Calculated properties

amorphous Ga-Zn oxide (Ga:Zn = 2:1), O atom (bonded to 2 Ga and 2 Zn; to 2 Ga and 1 Zn without the defect; 3.05 Å from the defect) at interstitial H (charge -1; as a hydroxyl; nearest metals Ga at 2.5 Å, Ga at 2.5 Å, Ga at 2.6 Å, Ga at 3.0 Å and Ga at 3.1 Å) by LAK on r²SCAN geometries (remark: such values missed their lab check; a learned potential made the glass; metals trap two of the electrons; includes a lasting rearrangement of the glass) => C_Q(¹⁷O) 3.06 MHz
amorphous Ga-Zn oxide (Ga:Zn = 1:1), O atom (neighbours Ga at 1.83 Å (which has 4 O), Zn at 1.94 Å (4 O), Zn at 2.01 Å (5 O); 1.5 Å from the defect) at an O vacancy (charge +2; the missing O was bonded to 4 Zn; nearest metals Zn at 1.8 Å, Zn at 2.1 Å, Zn at 2.4 Å, Zn at 2.5 Å and Ga at 3.0 Å) by LAK on r²SCAN geometries (remark: such values missed their lab check; a learned potential made the glass) => C_Q(¹⁷O) 5.02 MHz, EFG asymmetry parameter η 0.56
amorphous In-Ga oxide (In:Ga = 1:1), O atom (bonded to 2 In and 1 Ga; 3.31 Å from the defect) at an O vacancy holding one H (charge +1; as H on metal; the missing O was bonded to 1 In and 2 Ga; nearest metals Ga at 1.9 Å, In at 2.2 Å, Ga at 2.4 Å, Ga at 2.9 Å and Ga at 3.5 Å) by DFT-r2SCAN (remark: such values missed their lab check; a learned potential made the glass) => C_Q(¹⁷O) 4.65 MHz, EFG asymmetry parameter η 0.58
amorphous In-Ga-Zn oxide (In:Ga:Zn = 1:4:1), O atom (bonded to 2 In, 1 Ga and 1 Zn; 3.09 Å from the defect) at an O vacancy (charge 0; the missing O was bonded to 1 In, 2 Ga and 1 Zn; nearest metals Ga at 1.5 Å, Zn at 1.8 Å, In at 2.3 Å, Ga at 2.8 Å and Zn at 3.1 Å) by DFT-r2SCAN (remark: such values missed their lab check; a learned potential made the glass) => C_Q(¹⁷O) 1.12 MHz, EFG asymmetry parameter η 0.21
gallium zinc oxide (amorphous, 1 Ga per 2 Zn), O atom (bonded to 1 Ga and 2 Zn; 2.98 Å from the defect) (the higher in coupling of 2 such) at an O vacancy with one H 4.0 Å away (charge -1; as H on metal; the missing O was bonded to 1 Ga and 2 Zn; the metals nearest to the vacant site are Zn at 1.4 Å, Zn at 1.7 Å, Ga at 2.1 Å, Ga at 3.1 Å and Zn at 3.2 Å) by DFT-r2SCAN (remark: such values missed their lab check; a learned potential made the glass; metals trap two of the electrons, and in HSE06 such forms are almost never as stable as charge +1) => C_Q(¹⁷O) 4.17 MHz, EFG asymmetry parameter η 0.55
amorphous In-Ga-Zn oxide (In:Ga:Zn = 2:1:3), O atom (bonded to 4 In; 2.90 Å from the defect) at interstitial H (charge -1; as H on metal; nearest metals Zn at 1.7 Å, In at 1.8 Å, Zn at 2.7 Å, Zn at 2.8 Å and Zn at 3.0 Å) by LAK on r²SCAN geometries (remark: such values missed their lab check; a learned potential made the glass; usually not the lowest form at this charge; includes a lasting rearrangement of the glass) => C_Q(¹⁷O) 1.73 MHz
a-InGaZnO (In:Ga:Zn = 2:1:1), O atom (bonded to 3 In and 1 Ga; 2.64 Å from the defect) at an O vacancy (charge 0; the missing O was bonded to 1 In, 2 Ga and 1 Zn; nearest metals Ga at 1.6 Å, Ga at 1.6 Å, In at 2.2 Å, Zn at 2.4 Å and In at 3.7 Å) by HSE06 on r²SCAN geometries (remark: such values missed their lab check; a learned potential made the glass) => C_Q(¹⁷O) -2.11 MHz
a-InGaZnO (In:Ga:Zn = 1:3:2), O atom (bonded to 2 Ga and 1 Zn; 3.36 Å from the defect) at interstitial H (charge +1; as a hydroxyl; nearest metals Ga at 2.3 Å, Zn at 2.4 Å, Zn at 2.5 Å, Zn at 2.7 Å and Ga at 2.9 Å) by LAK on r²SCAN geometries (remark: such values missed their lab check; a learned potential made the glass; includes a lasting rearrangement of the glass) => C_Q(¹⁷O) 3.73 MHz
amorphous In-Zn oxide (In:Zn = 1:5), O atom (bonded to 2 In and 2 Zn at 1.97 to 2.25 Å), defect-free, quenched sample 5 by DFT-r2SCAN (remark: such values missed their lab check; a learned potential made the glass) => C_Q(¹⁷O) 0.93 MHz, EFG asymmetry parameter η 0.10
a-InGaZnO (In:Ga:Zn = 2:1:2), O atom (bonded to 2 In, 1 Ga and 1 Zn at 1.98 to 2.27 Å), defect-free, melt-quenched sample 7 by HSE06 on r²SCAN geometries (remark: such values missed their lab check; a learned potential made the glass) => C_Q(¹⁷O) -2.30 MHz
amorphous In-Ga-Zn oxide (In:Ga:Zn = 2:3:1), O atom (bonded to 1 In, 2 Ga and 1 Zn at 1.95 to 2.21 Å), defect-free, quenched sample 8 by HSE06 on r²SCAN geometries (remark: such values missed their lab check; a learned potential made the glass) => C_Q(¹⁷O) -3.07 MHz
indium gallium oxide (amorphous, 2 In per 1 Ga), O atom (bonded to 2 In and 1 Ga; 3.87 Å from the defect) at an O vacancy (charge +2; the missing O was bonded to 4 In; nearest metals In at 2.3 Å, In at 2.3 Å, In at 2.5 Å, In at 2.7 Å and Ga at 3.8 Å) by LAK on r²SCAN geometries (remark: such values missed their lab check; a learned potential made the glass) => C_Q(¹⁷O) 4.70 MHz
a-InGaZnO (In:Ga:Zn = 1:1:2), O atom (bonded to 1 In and 2 Zn; 3.18 Å from the defect) at an O vacancy (charge +2; the missing O was bonded to 1 In and 2 Ga; nearest metals Ga at 1.8 Å, In at 2.4 Å, Ga at 2.7 Å, Ga at 3.2 Å and In at 3.6 Å) by DFT-r2SCAN (remark: such values missed their lab check; a learned potential made the glass) => C_Q(¹⁷O) -3.87 MHz, EFG asymmetry parameter η 0.56
indium gallium oxide (amorphous, 1 In per 5 Ga), O atom (bonded to 3 Ga; 2.43 Å from the defect) at an O vacancy holding one H (charge -1; as H on metal; the missing O was bonded to 3 Ga; nearest metals Ga at 1.8 Å, Ga at 1.8 Å, Ga at 2.6 Å, Ga at 3.4 Å and Ga at 3.5 Å) by LAK on r²SCAN geometries (remark: such values missed their lab check; a learned potential made the glass; metals trap two of the electrons, and in HSE06 such forms are almost never as stable as charge +1; includes a lasting rearrangement of the glass; the sign means little, as η is near 1) => C_Q(¹⁷O) 3.29 MHz
amorphous In-Zn oxide (In:Zn = 2:1), O atom (neighbours Zn at 1.92 Å (which has 4 O), Zn at 2.02 Å (4 O), Zn at 2.05 Å (3 O), In at 2.23 Å (5 O); 2.67 Å from the defect) at interstitial H (charge -1; as H on metal; nearest metals Zn at 1.7 Å, In at 2.1 Å, In at 3.0 Å, Zn at 3.3 Å and In at 3.9 Å) by DFT-r2SCAN (remark: such values missed their lab check; a learned potential made the glass; usually not the lowest form at this charge) => C_Q(¹⁷O) -1.37 MHz, EFG asymmetry parameter η 0.41
indium zinc oxide (amorphous, 1 In per 2 Zn), O atom (neighbours Zn at 1.99 Å (which has 3 O), Zn at 2.01 Å (4 O), In at 2.14 Å (5 O), In at 2.19 Å (6 O); 3.48 Å from the defect) at an O vacancy (charge +2; the missing O was bonded to 2 In and 1 Zn; nearest metals In at 2.1 Å, Zn at 2.2 Å, In at 2.3 Å, Zn at 2.6 Å and Zn at 3.2 Å) by LAK on r²SCAN geometries (remark: such values missed their lab check; a learned potential made the glass) => C_Q(¹⁷O) -3.00 MHz, EFG asymmetry parameter η 0.80
a-InGaZnO (In:Ga:Zn = 4:1:1), O atom (bonded to 4 In; 2.65 Å from the defect) at an O vacancy with one H 3.5 Å away (charge -1; as H on metal; the missing O was bonded to 2 In and 1 Ga; the metals nearest to the vacant site are In at 1.7 Å, In at 1.8 Å, In at 2.1 Å, In at 3.0 Å and In at 3.6 Å) by HSE06 on r²SCAN geometries (remark: such values missed their lab check; a learned potential made the glass; it may ionize in a larger cell; metals trap two of the electrons, and in HSE06 such forms are almost never as stable as charge +1) => C_Q(¹⁷O) 2.10 MHz
amorphous In-Ga-Zn oxide (In:Ga:Zn = 1:2:1), O atom (bonded to 2 In and 2 Zn; 2.86 Å from the defect) at an O vacancy (charge 0; the missing O was bonded to 1 In and 2 Ga; nearest metals Ga at 1.5 Å, Ga at 1.6 Å, In at 2.3 Å, Zn at 2.9 Å and Zn at 2.9 Å) by LAK on r²SCAN geometries (remark: such values missed their lab check; a learned potential made the glass; the sign means little, as η is near 1) => C_Q(¹⁷O) -1.99 MHz
a-InGaZnO (In:Ga:Zn = 10:1:1), O atom (bonded to 4 In at 2.12 to 2.30 Å), defect-free, melt-quenched sample 6 by HSE06 on r²SCAN geometries (remark: such values missed their lab check; a learned potential made the glass) => C_Q(¹⁷O) -1.70 MHz
gallium zinc oxide (amorphous, 1 Ga per 5 Zn), O atom (bonded to 1 Ga and 2 Zn; 2.92 Å from the defect) at interstitial H (charge +1; as a hydroxyl; nearest metals Zn at 2.4 Å, Ga at 2.5 Å, Zn at 2.6 Å, Ga at 2.6 Å and Zn at 2.8 Å) by HSE06 on r²SCAN geometries (remark: such values missed their lab check; a learned potential made the glass) => C_Q(¹⁷O) -3.81 MHz
amorphous In-Zn oxide (In:Zn = 1:3), O atom (bonded to 4 Zn; 3.46 Å from the defect) at an O vacancy holding one H (charge +1; as H on metal; the missing O was bonded to 4 Zn; nearest metals Zn at 1.9 Å, Zn at 2.0 Å, Zn at 2.1 Å, Zn at 2.7 Å and Zn at 3.4 Å) by HSE06 on r²SCAN geometries (remark: such values missed their lab check; a learned potential made the glass) => C_Q(¹⁷O) -1.87 MHz
gallium zinc oxide (amorphous, 5 Ga per 1 Zn), O atom (bonded to 2 Ga and 1 Zn; 2.48 Å from the defect) at interstitial H (charge -1; as H on metal; nearest metals Ga at 1.6 Å, Ga at 2.1 Å, Ga at 2.5 Å, Ga at 3.0 Å and Ga at 3.7 Å) by DFT-r2SCAN (remark: such values missed their lab check; a learned potential made the glass; usually not the lowest form at this charge; includes a lasting rearrangement of the glass) => C_Q(¹⁷O) 5.13 MHz, EFG asymmetry parameter η 0.39
amorphous In-Ga-Zn oxide (In:Ga:Zn = 5:1:6), O atom (bonded to 1 In and 3 Zn; 2.95 Å from the defect) at an O vacancy holding one H (charge -1; as H on metal; the missing O was bonded to 1 In, 1 Ga and 2 Zn; nearest metals Ga at 1.5 Å, Zn at 1.9 Å, In at 2.0 Å, Zn at 2.7 Å and Zn at 2.8 Å) by HSE06 on r²SCAN geometries (remark: such values missed their lab check; a learned potential made the glass; it may ionize in a larger cell; metals trap two of the electrons, and in HSE06 such forms are almost never as stable as charge +1) => C_Q(¹⁷O) -0.76 MHz
In2O3 in the amorphous state, O atom (bonded to 4 In at 2.15 to 2.24 Å), defect-free, melt-quenched sample 6 by DFT-r2SCAN (remark: such values missed their lab check; a learned potential made the glass; the sign means little, as η is near 1) => C_Q(¹⁷O) -1.84 MHz, EFG asymmetry parameter η 0.98
indium gallium oxide (amorphous, 3 In per 1 Ga), O atom (bonded to 3 In and 1 Ga; 3.00 Å from the defect) at interstitial H (charge -1; as a hydroxyl; nearest metals In at 2.6 Å, In at 2.6 Å, In at 2.7 Å, In at 2.7 Å and In at 3.1 Å) by LAK on r²SCAN geometries (remark: such values missed their lab check; a learned potential made the glass; metals trap two of the electrons, and in HSE06 such forms are almost never as stable as charge +1; includes a lasting rearrangement of the glass) => C_Q(¹⁷O) -2.57 MHz
amorphous In-Ga-Zn oxide (In:Ga:Zn = 3:2:1), O atom (neighbours Ga at 1.83 Å (which has 4 O), Zn at 1.92 Å (4 O), In at 2.12 Å (5 O); 2.49 Å from the defect) at an O vacancy with one H 2.4 Å away (charge -1; as H on metal; the missing O was bonded to 1 In, 1 Ga and 2 Zn; the metals nearest to the vacant site are In at 1.7 Å, In at 1.9 Å, Ga at 2.5 Å, In at 2.5 Å and In at 3.4 Å) by LAK on r²SCAN geometries (remark: such values missed their lab check; a learned potential made the glass; it may ionize in a larger cell; metals trap two of the electrons, and in HSE06 such forms are almost never as stable as charge +1) => C_Q(¹⁷O) 3.31 MHz, EFG asymmetry parameter η 0.78
amorphous In-Ga-Zn oxide (In:Ga:Zn = 1:3:6), O atom (neighbours Ga at 1.83 Å (which has 4 O), Zn at 1.90 Å (4 O), Zn at 2.08 Å (4 O); 2.6 Å from the defect) at an O vacancy with one H 2.5 Å away (charge -1; as H on metal; the missing O was bonded to 1 Ga and 2 Zn; the metals nearest to the vacant site are Zn at 1.3 Å, Ga at 1.7 Å, Ga at 2.8 Å, Zn at 2.9 Å and Zn at 3.4 Å) by HSE06 on r²SCAN geometries (remark: such values missed their lab check; a learned potential made the glass; metals trap two of the electrons, and in HSE06 such forms are almost never as stable as charge +1) => C_Q(¹⁷O) 4.56 MHz, EFG asymmetry parameter η 0.13
amorphous In-Zn oxide (In:Zn = 5:1), O atom (bonded to 4 In; 3.87 Å from the defect) at interstitial H (charge -1; as a hydroxyl; nearest metals Zn at 2.5 Å, Zn at 2.6 Å, In at 2.7 Å, In at 2.7 Å and In at 2.8 Å) by HSE06 on r²SCAN geometries (remark: such values missed their lab check; a learned potential made the glass; it may ionize in a larger cell; metals trap two of the electrons, and in HSE06 such forms are almost never as stable as charge +1) => C_Q(¹⁷O) 1.84 MHz
amorphous In-Ga oxide (In:Ga = 1:2), O atom (bonded to 1 In and 2 Ga; 2.77 Å from the defect) at an O vacancy (charge +2; the missing O was bonded to 1 In and 3 Ga; nearest metals Ga at 1.8 Å, Ga at 2.3 Å, In at 2.8 Å, Ga at 3.2 Å and Ga at 3.5 Å) by DFT-r2SCAN (remark: such values missed their lab check; a learned potential made the glass) => C_Q(¹⁷O) 5.84 MHz, EFG asymmetry parameter η 0.33
Ga2O3 in the amorphous state, O atom (bonded to 3 Ga; 2.81 Å from the defect) at interstitial H (charge -1; as H on metal; nearest metals Ga at 1.6 Å, Ga at 2.0 Å, Ga at 2.7 Å, Ga at 2.9 Å and Ga at 2.9 Å) by DFT-r2SCAN (remark: such values missed their lab check; a learned potential made the glass; usually not the lowest form at this charge) => C_Q(¹⁷O) 6.32 MHz, EFG asymmetry parameter η 0.40
a-InGaZnO (In:Ga:Zn = 3:1:1), O atom (bonded to 3 In; 3.81 Å from the defect) at an O vacancy holding one H (charge +1; as H on metal; the missing O was bonded to 4 In; nearest metals In at 2.1 Å, In at 2.2 Å, In at 2.6 Å, In at 2.6 Å and In at 3.7 Å) by LAK on r²SCAN geometries (remark: such values missed their lab check; a learned potential made the glass) => C_Q(¹⁷O) 5.00 MHz
indium zinc oxide (amorphous, 1 In per 1 Zn), O atom (bonded to 4 Zn; 3.73 Å from the defect) at an O vacancy with one H 3.6 Å away (charge -1; as H on metal; the missing O was bonded to 1 In and 3 Zn; the metals nearest to the vacant site are In at 2.0 Å, Zn at 2.1 Å, In at 2.4 Å, In at 2.6 Å and Zn at 3.1 Å) by LAK on r²SCAN geometries (remark: such values missed their lab check; a learned potential made the glass; it may ionize in a larger cell; metals trap two of the electrons, and in HSE06 such forms are almost never as stable as charge +1) => C_Q(¹⁷O) 2.51 MHz